| Crystal | System | Theory | Remark | Core-level Zr 3d binding-energy shift (relative to the same atom without the defect) [eV] |
|---|---|---|---|---|
| orthorhombic Hf0.5Zr0.5O2(100) film on an amorphous SiO2 substrate | Zr atom (bonded to 1 H at 2.05 Å and 6 O at 2.05 to 2.42 Å; bonded to the added H; 1.4 Å into the orthorhombic Hf0.5Zr0.5O2 from the interface) at an O vacancy with added H (charge +1; 0.4 Å into the orthorhombic Hf0.5Zr0.5O2 from the interface) in a stack | r²SCAN ΔSCF on HSE06 geometries | atoms' shifts narrowly missed their lab check; one small model of the interface; the alloy is an ordered stand-in; includes a wider rearrangement of the stack | 0.29 |